DFT results

r2SCAN+U predicts that As2 Cs1 Mn1 Na1 O6 [No. 4] has a lead of parallel spins over the best other order of -3 meV per magnetic atom. r2SCAN+U predicts that SrLaAlVO6 [I-4m2] has a lead of parallel spins over the best other order of -9 meV per magnetic atom. r2SCAN+U predicts that Cd1 O3 V1 [No. 14] has a lead of parallel spins over the best other order of 13 meV per magnetic atom. r²SCAN predicts that trimanganese silicide [No. 86] has a lead of parallel spins over the best other order of -66 meV per magnetic atom. r²SCAN gives niobium(IV) oxide [No. 14] a lead of parallel spins over the best other order of -26.1 meV per magnetic atom. r²SCAN predicts that Zr2FeAl3 [P63/mmc] has a lead of parallel spins over the best other order of -115 meV per magnetic atom. r²SCAN gives Ti2CuHg [P4mm] (remark: the magnetic order is undecided) a lead of parallel spins over the best other order of 0.0 meV per magnetic atom. r²SCAN gives Al1 Mn1 Nb6 O24 Sc4 [No. 2] a lead of parallel spins over the best other order of -17 meV per magnetic atom. r²SCAN predicts that Ta3CoGe2C [Fd-3m] (remark: the magnetic order is undecided) has a lead of parallel spins over the best other order of 3 meV per magnetic atom. r²SCAN predicts that Cu2 Na1 O12 Ta4 [No. 71] (remark: the magnetic order is undecided) has a lead of parallel spins over the best other order of 1 meV per magnetic atom. r²SCAN predicts that Cr1 Na1 O4 Ti1 [No. 62] has a lead of parallel spins over the best other order of -8 meV per magnetic atom. r²SCAN predicts that Ag24 Ca7 F48 Li1 [No. 35] (remark: the magnetic order is undecided) has a lead of parallel spins over the best other order of -3 meV per magnetic atom.